Crystal & Space group & Functional & Remark & Formation enthalpy [eV per atom] \\
\hline
CsTlHfF6 & P312 & PET-MAD-S 1.6 (machine-learned potential) & - & -3.41 \\
ordered Ba$_{0.5}$Sr$_{0.5}$Mg & No. 123 & MS0 & - & -0.04 \\
CdPb$_{4}$S$_{5}$ & No. 71 & PET-OMAD-S (machine-learned potential) & - & -0.54 \\
SnPtS2SeTe & P1 & r2SCAN+D3(BJ) & - & -0.42 \\
Mg$_{2}$GeSiSb$_{4}$ & No. 82 & GGA-PBEsol & - & -0.03 \\
Ti$_{2}$CO & No. 164 & GGA-PBEsol & - & -1.75 \\
InTaF$_{6}$ & No. 148 & GGA-PBEsol & - & -2.89 \\
Mo$_{3}$B$_{2}$ & No. 127 & HSE & doubtful: it includes the strain energy of another functional's geometry & -0.41 \\
Pb$_{4}$O$_{2}$SBr$_{2}$ & No. 12 & DFT-LDA & doubtful: it includes the strain energy of another functional's geometry & -1.13 \\
TaV$_{4}$CN$_{4}$ & No. 156 & rSCAN & doubtful: it includes the strain energy of another functional's geometry & -1.13 \\
K4Ca4Bi3As & I4mm & AM05 & doubtful: it includes the strain energy of another functional's geometry & -0.77 \\
MoRh6Al & P4/mmm & GGA-PBEsol & - & -0.41 \\
CaSnSe$_{2}$ & No. 166 & DFT-LDA & - & -1.30 \\
Y$_{3}$TiB$_{8}$ & No. 191 & MS-B86bl & doubtful: it includes the strain energy of another functional's geometry & -0.64 \\
Ga$_{2}$AsBi & No. 122 & r²SCAN & - & -0.21 \\
Ta2IrPtCu2Al2 & P-4m2 & GGA-PBEsol & - & -0.44 \\
Ag2NiSn & P4/mmm & r²SCAN & - & 0.12 \\
ordered Cd$_{0.2}$Hg$_{0.8}$Se & No. 119 & r²SCAN & - & -0.35 \\
AsNO & P32 & HSE & doubtful: it includes the strain energy of another functional's geometry & -0.15 \\
La2ZnCd3 & P-6m2 & HSE & - & -0.39 \\
GaCoLa2Sb & P4/mmm, #123 & optB86b-vdW & doubtful: it includes the strain energy of another functional's geometry & -0.72 \\
Fe$_{2}$Pt & No. 65 & HSE & - & -0.39 \\
ordered ZnS$_{0.75}$Te$_{0.25}$ & No. 8 & r²SCAN & - & -0.83 \\
Li$_{5}$Ag & No. 189 & TPSS & - & -0.07 \\
AuBiF$_{4}$ & No. 141 & vdW-DF & - & -1.88 \\
RbBrF2 & P63/mmc & GGA-PBEsol & - & -1.83 \\
Ca$_{2}$Pd$_{3}$Si & No. 166 & SCAN+rVV10 & - & -0.87 \\
TiVSi$_{2}$ & No. 10 & HSE & doubtful: it includes the strain energy of another functional's geometry & -0.47 \\
KLaTe$_{2}$ & No. 166 & GGA-PBEsol & - & -1.45 \\
KTlS & No. 156 & HSE & - & -0.75 \\
Ti6ReMoNi4 & I4/mmm & r²SCAN & - & -0.36 \\
BaSrCd$_{2}$O$_{2}$S$_{2}$ & No. 156 & r²SCAN & - & -1.91 \\